Crystal  Case  Method  Remark  Result
α-cristobalite SiO2(101) with 4.9 single silanols per nm²  band of the antisymmetric Mo-Cl stretch of Cl bonded to Mo (the lower in wavenumber of 2 such; one mode per cell) at the reacting site after the step O-MoCl4* + SiH4 → O-MoHCl3* + SiH3Cl (earlier: MoCl5 binds at O-H and loses Cl as HCl), 1.6 nm² cell  DFT-PBEsol  such values missed their lab check in r2SCAN+rVV10; the product may have lower forms; less sure, as it couples to atoms that were held  band position (harmonic approximation) 334 1/cm
β-Si₃N₄(0001) with 6.0 NH₂/nm² and 6.0 NH/nm²  band of the N-H stretch of hydrogen-bonded NH bonded to two Si (one mode per cell) at the reacting site after the step Ru(dmbd)(CO)3 → Ru(dmbd)(CO)2* + CO (dmbd = 2,3-dimethylbutadiene), 1.5 nm² cell  r2SCAN+rVV10  such values missed their lab check in r2SCAN+rVV10; the product may have lower forms  band position (harmonic approximation) 3522 1/cm; harmonic wavenumber ν̃ of the deuterated analogue (D instead of H) 2573 1/cm
unpassivated Si(100) reconstructed into asymmetric dimers with p(2×2) periodicity  band of the Si-N stretch of N bonded to two C, Hf and Si (one mode per cell) at the reacting site after the step HfCp(NMe2)3 → Hf(C5H5)(NMe2)2* + NMe2*, 1.2 nm² cell  rev-vdW-DF2  the product may have lower forms  band position (harmonic approximation) 536 1/cm
hydroxylated (0001) surface of α-Al₂O₃ at a bridging OH coverage of 15.3 nm⁻²  band of the bend of CH bonded to two C and Ru (mixed with the wag of CH2 bonded to two C; the 3rd highest in wavenumber of 7 such; one mode per cell) at the reacting site after the step Ru(chd)(CO)3 → Ru(chd)(CO)2* + CO (chd = 1,3-cyclohexadiene), 1.4 nm² cell  DFT-PBEsol  such values missed their lab check in r2SCAN+rVV10; the product may have lower forms  band position (harmonic approximation) 1131 1/cm